Simulation summary

PBE gives BiSbS3 in Immm, #71 a density of states within about 0.2 eV of the Fermi energy of 0.280 states/eV per atom.

PBEsol predicts that indium vanadium oxide (InVO3) in R3c, #161 (-3.6% uniaxial strain along [0001]) has a density of states within about 0.2 eV of the Fermi energy of 0.579 states/eV per atom, a spin polarization P close to the Fermi level of 94.66 %, a maximum local spin moment of 1.423 μ_B, an elastic strain energy of 4.653 meV/atom and a σ_uniaxial (tensile > 0) of -3.554 GPa.

r2SCAN predicts that chromium tungsten nitride (CrWN2) in Pmm2, #25 (+2% uniaxial strain along [010]) has a density of states within about 0.2 eV of the Fermi energy of 0.658 states/eV per atom, a mean carrier speed at the Fermi energy of 3.235 10⁵ m/s, an elastic strain energy of 6.727 meV/atom and a σ_uniaxial (tensile > 0) of 11.79 GPa.

r2SCAN gives ZrTi3Si2Ge2 in Pm, #6 (at 16 GPa) a density of states within about 0.2 eV of the Fermi energy of 0.328 states/eV per atom.

PBE gives W3GeSi5 in Imm2, #44 (+2.25% shear strain between [100] and [001]) a density of states within about 0.2 eV of the Fermi energy of 0.117 states/eV per atom, an elastic strain energy of 4.225 meV/atom and a shear stress τ of 4.282 GPa.

r2SCAN gives Ti3Co3GeSi2 in P-62m, #189 a density of states within about 0.2 eV of the Fermi energy of 0.595 states/eV per atom, a spin polarization P close to the Fermi level of 7.74 % and a maximum local spin moment of 0.543 μ_B.

PBE gives the Co-Fe-Ni compound CoFeNi2 in P4mm, #99 (-2% uniaxial strain along [001]) a density of states within about 0.2 eV of the Fermi energy of 1.013 states/eV per atom, a mean carrier speed at the Fermi energy of 2.815 10⁵ m/s, a spin polarization P close to the Fermi level of -67.41 %, a maximum local spin moment of 2.600 μ_B, an elastic strain energy of 2.626 meV/atom and a σ_uniaxial (tensile > 0) of -3.370 GPa.

PBEsol gives L12 scandium trialuminide (at 12 GPa) a density of states within about 0.2 eV of the Fermi energy of 0.283 states/eV per atom and a mean carrier speed at the Fermi energy of 7.995 10⁵ m/s.

optB86b-vdW predicts that zirconium titanium nitride (ZrTiN2) in P-3m1, #164 (on the lattice of ZrMoN2) has a density of states within about 0.2 eV of the Fermi energy of 0.547 states/eV per atom.

PBEsol gives the Ir-Pt-Al compound IrPtAl2 in P4/mmm, #123 (+2% biaxial strain in the (001) plane) a density of states within about 0.2 eV of the Fermi energy of 0.273 states/eV per atom and a mean carrier speed at the Fermi energy of 7.496 10⁵ m/s.

PBEsol predicts that lithium lanthanum ruthenium oxide (LiLaRu2O6) in Imm2, #44 has a density of states within about 0.2 eV of the Fermi energy of 0.777 states/eV per atom, a spin polarization P close to the Fermi level of 4.65 % and a maximum local spin moment of 0.391 μ_B.

PW91 predicts that Fe2SeTe in P-3m1 (remark: doubtful) has a density of states within about 0.2 eV of the Fermi energy of 1.068 states/eV per atom.

PBEsol gives the Mn-Co compound MnCo3 in Pm-3m, #221 a density of states within about 0.2 eV of the Fermi energy of 1.406 states/eV per atom, a mean carrier speed at the Fermi energy of 2.796 10⁵ m/s, a spin polarization P close to the Fermi level of 35.90 %, a modulus of rigidity (Hill average) of 164.9 GPa, an isotropic Young's modulus in the Voigt–Reuss–Hill (VRH) scheme of 381.6 GPa and an elastic stiffness coefficient c11 of 327.6 GPa.

RPBE gives the Cu-Ag-Al compound Cu2AgAl in Fm-3m, #225 (on the lattice of Cu2NiAl) a density of states within about 0.2 eV of the Fermi energy of 0.238 states/eV per atom and a mean carrier speed at the Fermi energy of 12.98 10⁵ m/s.

revPBE predicts that tantalum platinum selenide (TaPtSe4) in P2/m, #10 has a density of states within about 0.2 eV of the Fermi energy of 0.517 states/eV per atom.

PBE gives a 2D form of ReSSe a density of states within about 0.2 eV of the Fermi energy of 0.754 states/eV per atom and an average in-plane Young's modulus Y2D of 80.79 N/m.

PBEsol gives titanium molybdenum nitride (TiMoN2) in P63/mmc, #194 (at 4 GPa) a density of states within about 0.2 eV of the Fermi energy of 0.585 states/eV per atom.

PBE+D3(BJ) predicts that tantalum(IV) selenide (TaSe2) in P63/mmc, #194 has a density of states within about 0.2 eV of the Fermi energy of 0.815 states/eV per atom.

PBEsol gives hafnium niobium chromium nitride (HfNbCrN3) in P3m1, #156 a density of states within about 0.2 eV of the Fermi energy of 0.358 states/eV per atom, a spin polarization P close to the Fermi level of -6.91 % and a maximum local spin moment of 1.896 μ_B.

PBE gives lanthanum lutetium silicide (La2Lu2Si3) in P-6m2, #187 (at 1.5 GPa) a density of states within about 0.2 eV of the Fermi energy of 1.063 states/eV per atom.

WC gives NiC in Fm-3m a density of states within about 0.2 eV of the Fermi energy of 0.672 states/eV per atom.

PBE predicts that ZrTiBr3Cl3 in P31m, #157 has a density of states within about 0.2 eV of the Fermi energy of 0.534 states/eV per atom, a spin polarization P close to the Fermi level of 80.46 % and a maximum local spin moment of 0.294 μ_B.

vdW-DF-cx gives Zr2HfCN2 in P3m1, #156 a density of states within about 0.2 eV of the Fermi energy of 0.286 states/eV per atom.

PBE gives hafnium titanium silicide (HfTiSi2) in Pmn21, #31 a density of states within about 0.2 eV of the Fermi energy of 0.285 states/eV per atom.

PBEsol predicts that the Pt-Ru compound PtRu3 in R-3m, #166 (-3% uniaxial strain along [1-100]) has a density of states within about 0.2 eV of the Fermi energy of 1.010 states/eV per atom, a mean carrier speed at the Fermi energy of 5.115 10⁵ m/s, an elastic strain energy of 21.82 meV/atom and a σ_uniaxial (tensile > 0) of -17.05 GPa.

PBEsol gives Ni4N in P-43m (+1% biaxial strain in the (001) plane) a density of states within about 0.2 eV of the Fermi energy of 0.890 states/eV per atom, an elastic strain energy of 0.061 meV/atom and a ⟨σ∥⟩ (tension positive) of 0.116 GPa.

PBEsol gives Hf2TiNbN4 in Cmmm (+1% biaxial strain in the (001) plane) a density of states within about 0.2 eV of the Fermi energy of 0.403 states/eV per atom, an elastic strain energy of 3.614 meV/atom and a ⟨σ∥⟩ (tension positive) of 5.711 GPa.

PBEsol predicts that the Au-Ag-Cu-In compound AuAg2CuIn in R3m, #160 (at 4 GPa) (remark: doubtful) has a density of states within about 0.2 eV of the Fermi energy of 0.265 states/eV per atom.

PBE predicts that MoGeSi in P4/mmm has a density of states within about 0.2 eV of the Fermi energy of 0.160 states/eV per atom.

PBE predicts that titanium gold copper silicide (Ti2AuCuSi4) in P-4m2, #115 (at 5 GPa) has a density of states within about 0.2 eV of the Fermi energy of 0.450 states/eV per atom.

PW91 gives L10 MgIn a density of states within about 0.2 eV of the Fermi energy of 0.415 states/eV per atom and a mean carrier speed at the Fermi energy of 12.59 10⁵ m/s.

PBE gives AlV3O6 in R3 (+1.2% uniaxial strain along [0001]) a density of states within about 0.2 eV of the Fermi energy of 0.678 states/eV per atom, a spin polarization P close to the Fermi level of 99.71 %, a maximum local spin moment of 1.867 μ_B, an elastic strain energy of 0.900 meV/atom and a σ_uniaxial (tensile > 0) of 2.737 GPa.